Within r2SCAN on r2SCAN+rVV10 geometries, a C atom (in CO2; bonded to 2 O, and to O of the surface) of reacted CO2 (inserted into a surface Si-O bond) on amorphous SiO2 with 4.1 OH per nm² (coverage 0.69 per nm²) (remark: one small patch, and a learned potential made the glass; the surface is metastable, as it has a lower form; other products may be lower) is found to have a Bader charge of C (ground state) of 2.30 e.